crystal  symmetry  method  optical dielectric constant calculated with r2SCAN
aluminate sodalite WAl6Sr4O16  I-43m  DFT (r2SCAN)  2.61
Ba2MgSi2O7  P-421m  DFT (r2SCAN)  2.82
strontium samarium oxide  Fd-3m  DFT (r2SCAN)  3.60
InZn3CuS5  C2221  DFT (r2SCAN)  6.27
In2GeS4  C2/m  DFT (r2SCAN)  10.15
K2GeSi6O15  Cc  DFT (r2SCAN)  2.47
ordered Mg0.5Cd0.5Te0.25Se0.75  C2  DFT (r2SCAN)  5.40
LuBiO3  R3c  DFT (r2SCAN)  5.00
SnMgNa2Te4  C2  DFT (r2SCAN)  6.61
SnBeAg2S4  I-42m  DFT (r2SCAN)  6.69
SrGe2O5  Pbam  DFT (r2SCAN)  3.71
BaCa2As2O8  R-3  DFT (r2SCAN)  3.25
CaZn2BeO4  I-42m  DFT (r2SCAN)  3.83
potassium iodate  R3c  DFT (r2SCAN)  3.28
AlCdSbSe  R3m  DFT (r2SCAN)  8.20
Bi2BaO4  C2/m  DFT (r2SCAN)  4.69
BeZnTe2  P-4m2  DFT (r2SCAN)  7.36
Cu4TiTe4  P-43m  DFT (r2SCAN)  11.50
Mg2Li2Si5O13  P-1  DFT (r2SCAN)  2.53
Ti3Pb2O8  C2/m  DFT (r2SCAN)  5.59
Cu3BiS3  P212121  DFT (r2SCAN)  10.31
wurtzite magnesium telluride  P63mc  DFT (r2SCAN)  4.99
AlGeP  P3m1  DFT (r2SCAN)  9.79
Nb3Li3TeO12  P1  DFT (r2SCAN)  4.89